{"formula": "Li2YScSeS3", "sg": "#6", "xc": "r2SCAN", "E_form [eV per atom]": -2.04}
{"formula": "AgCu2AsS4", "sg": "#31", "xc": "PBEsol", "B_0 [GPa]": 78}
{"formula": "Ag2SnBr6", "sg": "#148", "case": "at 4 GPa", "xc": "r2SCAN+D3(BJ)", "frequency of the lowest Γ-point optical mode (negative values denote imaginary frequencies) [1/cm]": 28.74}
{"formula": "Mg6AlGa", "sg": "P4/mmm", "xc": "PBEsol", "E_form [eV per atom]": -0.04}
{"formula": "Al3BP4", "sg": "P-4m2", "xc": "PBEsol", "computed band gap [eV]": 0.80}
{"formula": "SrNiSO6", "sg": "P312", "xc": "HISS+SOC", "computed E_g (direct) [eV]": 3.984, "modulus of rigidity (Hill average) [GPa]": 76.78, "Hill-averaged Young's modulus [GPa]": 196.4, "C11 [GPa]": 332.2, "C12 [GPa]": 118.4, "C13 [GPa]": 71.40}
{"formula": "LaPdMnGe2", "sg": "#119", "case": "under biaxial strain of -1% in the (110) plane", "xc": "r2SCAN", "remark": "without LO-TO splitting", "top zone-centre optical mode [1/cm]": 229}
{"formula": "Ca2LaTaSe6", "sg": "#148", "xc": "PET-OMat-S (machine-learned potential)", "modulus of rigidity (Hill average) [GPa]": 25.76, "Hill-averaged Young's modulus [GPa]": 65.97, "C11 [GPa]": 79.55, "C12 [GPa]": 35.13, "C13 [GPa]": 33.80, "C33 [GPa]": 86.56}